Computed values

formula, space group, case, theory, remark, result
gaseous WClBr3, -, name: tribromochlorotungsten, binary-encounter-Bethe (BEB) theory on G0W0 levels//ωB97X-D3(BJ), not checked against measurements, total ionisation cross section σ_ion for 10 eV electrons 0.340 Å²; total ionisation cross section σ_ion for 12 eV electrons 1.08 Å²; total ionisation cross section σ_ion for 15 eV electrons 4.53 Å²; total ionisation cross section σ_ion for 20 eV electrons 10.1 Å²; total ionisation cross section σ_ion for 30 eV electrons 16.6 Å²; total ionisation cross section σ_ion for 50 eV electrons 20.9 Å²
"HfO2:(Sr,W) in the polar Pca2₁ phase, on 6.25% and 6.25% of cation sites respectively", -, "stress-free, one quasi-random Hf28Sr2W2O64 cell", HSE06 hybrid DFT, -, "mean static dielectric constant at fixed strain 24.2; κ along the long axis a (static, fixed strain) 20.1; static dielectric tensor component ε22 at constant strain 26.8; ε33^S (static, polar axis c) 25.7"
a-In–Ga–Zn–O with cation ratio In:Ga:Zn = 4:2:3, -, "In atom (bonded to 5 O; 3.79 Å from the defect) at an O vacancy holding one H (charge -1; as H on metal; the missing O was bonded to 2 In and 1 Ga; nearest metals In at 1.8 Å, In at 1.8 Å, Ga at 2.1 Å, In at 3.1 Å and Ga at 3.2 Å)", LAK on r²SCAN geometries, "such values missed their lab check, which had only other elements; a learned potential made the glass; it may ionize in a larger cell; metals trap two of the electrons, and in HSE06 such forms are almost never as stable as charge +1", C_Q(¹¹⁵In) -283 MHz
amorphous oxide of Ga and Zn in the atomic ratio 2:1, -, "O atom (bonded to 2 Ga and 1 Zn; 3.79 Å from the defect) at an O vacancy (charge 0; the missing O was bonded to 2 Ga and 1 Zn; nearest metals Ga at 1.4 Å, Zn at 1.7 Å, Ga at 1.8 Å, Zn at 3.3 Å and Ga at 3.5 Å)", LAK on r²SCAN geometries, such values missed their lab check; a learned potential made the glass, ¹⁷O QCC (C_Q) 4.88 MHz
Fe_i in amorphous Si3N4, -, mean over cells' lowest sites, DD-PBE0 on r²SCAN geometries, not checked against measurements; a learned potential made the glass; the guest binds to a flaw of the glass in some cells, (+/2+) charge transition level above the VBM 2.47 eV
pristine Al(111), -, "Si atom (bonded to 2 N and 2 C) of intact adsorbed SiMe2(NMe2)2, coverage 0.91 per nm²", RPBE ΔSCF on r²SCAN+rVV10 geometries, "its lab check passed, but had no case like this; the hole is probably overscreened in this small cell", "Si 2p3/2 binding energy (referenced to the Fermi level, calibrated to one measured line) 102.17 eV"
hexagonal vanadium disilicide, P6_222, "C40 structure, in tension along [0001], other stresses relaxed", r2SCAN meta-GGA, "run without spin, though a magnetic state lies lower at the highest stress", effective elastic modulus of the slowest sound wave at tensile strain ε = 17.5% 30.9 GPa
(101)-oriented alpha-cristobalite SiO2 with 4.9 Q3 Si-OH surface sites per nm², -, "band of the antisymmetric C-H stretch of CH3 bonded to C (4 modes per cell) at the reacting site after the step O-H* + Ru(EtCp)(dmpd) → O-Ru(dmpd)* + EtCpH (dmpd = 2,4-dimethylpentadienyl), 1.6 nm² cell", rev-vdW-DF2, the product may have lower forms, mean bond distance of the stretching bonds 1.102 Å
the aqueous cleavage of the Si-H bond of SiH(SiH3)(OH)-H (a cluster model of silicon) by HF, -, "3 further explicit waters, etchant at 1 mol/L, associative path", ωB97M-V/SMD//B3LYP-D4, this method missed its lab check, "overall free-energy barrier ΔG‡ (25 °C, largest climb from the reactants or any earlier minimum) 64.3 kJ mol⁻¹; log10 of the Eyring rate constant per bond (s⁻¹) at 25 °C and 1 M etchant 1.5; decimal logarithm of the second-order Eyring rate coefficient per bond in dm³ mol⁻¹ s⁻¹ at 25 °C and infinite dilution 1.5"
2H-molybdenum disulphide, P6_3/mmc, "nearest-neighbor Se_{S}–O_{S} pair, 2H polytype, at the measured lattice, charge 0, atom: O with 3 Mo at 2.06 to 2.07 Å, part of the defect", r2SCAN meta-GGA, -, O Bader charge q (ground state) -1.04 e
IrCl(CO)3 on B-precovered Ir(111) (21.3 B/nm²), -, 1.03 nm² cell, rev-vdW-DF2, this method missed its lab check on clean surfaces; the surface itself rearranges; an adsorbed state may be short-lived; it may split as it lands; the search may have missed a lower arrangement of the layer, adsorption energy penalty vs. the clean surface (positive = weaker binding) 0.87 eV
a-InGaZnO4, -, "O atom (neighbours Ga at 1.84 Å (which has 4 O), Zn at 2.02 Å (4 O), In at 2.11 Å (5 O); 3.22 Å from the defect) at an O vacancy (charge +2; the missing O was bonded to 4 Zn; nearest metals Zn at 2.3 Å, Zn at 2.4 Å, Zn at 2.4 Å, Zn at 3.3 Å and Zn at 3.4 Å), 1 eV broadening, energy scale calibrated to ZnO's measured peak", r²SCAN with a full core hole, such values missed their lab check; a learned potential made the glass, oxygen K-edge XAS onset (0.25 Mb cross-section threshold) 531.67 eV; O K-edge absorption centroid position in the 528–548 eV window 538.74 eV; oxygen K-edge absorption peak energy (1st of 3 peaks) 533.9 eV; O K-edge absorption peak energy (2nd of 3 peaks) 539.4 eV; O K-edge absorption peak energy (3rd of 3 peaks) 544.1 eV
the reaction CH2NH* → CH2N* + H* on Sc/Si-terminated ScSi(010) (axes c < a < b), -, -, harmonic transition-state theory on rev-vdW-DF2, this method missed its lab check on barriers, "base-10 logarithm of the forward reaction rate constant in s⁻¹ at 200 °C 3.3; base-10 logarithm of the forward reaction rate constant in s⁻¹ at 300 °C 5.0; base-10 logarithm of the forward reaction rate constant in s⁻¹ at 400 °C 6.3; 300 °C reverse rate constant per site at unit coverages, log10(k/s⁻¹) 2.2; log10 of the reaction probability per gas-surface collision at 300 °C 0.0"
amorphous oxide of Ga and Zn in the atomic ratio 1:1, -, "O atom (bonded to 1 Ga and 3 Zn; 3.89 Å from the defect) at interstitial H (charge +1; as a hydroxyl; nearest metals Zn at 2.2 Å, Ga at 2.3 Å, Zn at 2.4 Å, Zn at 2.6 Å and Ga at 2.6 Å)", LAK on r²SCAN geometries, such values missed their lab check; a learned potential made the glass, ¹⁷O QCC (C_Q) 2.85 MHz
O diffusion along the coincidence interface between Mo (110) and the N-terminated (0001) face of WC-type TaN, -, "matched at 15:14 surface cells, rotated by 0.4°, TaN strained by 1.4% and -0.7%", RPBE, "the same calculation in r2SCAN missed its lab check; an idealized interface; metastable, as the host can rebuild around the defect; the path in the bulk is nearly flat, and its top is unsure", "minimum activation energy over directions, referenced to bulk diffusion 1.56 eV; ΔQ + E_seg for the direction of lowest activation energy, with ΔQ = Qgb − Q_bulk -0.51 eV"
cubic zirconium monocarbide, Fm-3m, "Li_{Zr}, rich limits set by the pure elements or spontaneous vacancies, ignoring other compounds", PBEsol on r²SCAN geometries, not checked against measurements, "solution energy of Li under Zr-rich conditions, relative to bulk Li 5.41 eV; solution energy of Li under C-rich conditions, relative to bulk Li 4.44 eV"
the reaction SiH4* → SiH3* + H* on Mo(110) precovered with 6.2 I per nm², -, 1.12 nm² cell, r²SCAN+rVV10//rev-vdW-DF2, the same calculation in rev-vdW-DF2 missed its lab check on clean surfaces' barriers; the saddle is mainly another motion than the bond's breaking; the clean surface's value is doubtful; it binds differently on the clean surface, "change in transition-state energy from the clean surface, with both energies relative to the gas 2.63 eV"
"the aqueous cleavage of the Si-C bond of SiF3-CH2F (a cluster model of a low-k film, as made or after a plasma) by HF2⁻", -, "3 further explicit waters, etchant at 1 mol/L, associative path", r²SCAN-D4/SMD//B3LYP-D4, this method missed its lab check; the change with temperature is unreliable, log10 of the Eyring rate constant per bond (s⁻¹) at 80 °C and 1 M etchant 0.1
gas-phase dissociative electron attachment e⁻ + IrCp(vtms)(CO) → IrCp(vtms)⁻ (rearranged) + CO, -, vtms: vinyltrimethylsilane, B2GP-PLYP-D3(BJ)//ωB97X-D3(BJ), not checked against measurements, thermochemical onset at 0 K 1.57 eV
one substitutional tantalum atom on the titanium sublattice 4.6 Å beneath the Si/Ti-terminated (131) facet of TiSi2 in the C54 structure, -, axes a < b < c, r²SCAN+rVV10 on rescaled rev-vdW-DF2 geometries, the same calculation in rev-vdW-DF2 missed its lab check on pure metals, Ta_Ti defect formation energy with chemical potentials from solid Ta and solid Ti 0.17 eV
substitutional Co on the Al sublattice at the Σ9 (221)/[1-10] STGB in CsCl-type RuAl, -, "substituting for Al 1.7 Å from the boundary plane, one solute atom per 0.80 nm²", r2SCAN meta-GGA, not checked against measurements, energy change on moving the solute from a substitutional site in bulk RuAl to the segregation site -0.07 eV
"CaTiO3 (perovskite, 8 f.u. cell, 1 Cd in place of Ca)", -, "stress-free, space group Pm, pseudocubic axes a ≤ b ≤ c", DFT (PBEsol), the same calculation in PBEsol on the r2SCAN+rVV10 structure missed its lab check, optical dielectric constant ε_opt (E ∥ a) 6.33; high-frequency dielectric constant along b 6.32; high-frequency relative permittivity parallel to the c axis 6.14
m-hafnia, -, "nearest-neighbor Sc_{Hf}–S_{O} pair, charge +3, on the O site with 3 Hf at 2.04 to 2.14 Å", r2SCAN meta-GGA, such values missed their lab check, "initial-state O 1s BE shift vs. pristine bulk (one atom, 3.1 Å from defect center) 0.77 eV; initial-state O 1s BE shift vs. pristine bulk (one atom, 3.2 Å from defect center) 1.04 eV; initial-state O 1s BE shift vs. pristine bulk (one atom, 3.4 Å from defect center) 0.48 eV; initial-state O 1s BE shift vs. pristine bulk (one atom, 3.7 Å from defect center) 0.53 eV; initial-state O 1s BE shift vs. pristine bulk (one atom, 5.0 Å from defect center) 0.93 eV"
monoclinic gallium(III) oxide, -, "vanadium atom occupying a Ga lattice site, charge +1, spin 1/2, on the Ga site with 6 O at a mean 2.00 Å, about Cs symmetry, nucleus: V with 6 O at 1.87 to 2.07 Å, part of the defect and with the most spin", r²SCAN on HSE06 geometries, "transition-metal guests' couplings missed their lab check; the orbital term is left out, and may be large", isotropic part of the ⁵¹V A tensor -85.3 MHz; ⁵¹V anisotropic hyperfine coupling constant b (A∥ = A_iso + 2b) -99.9 MHz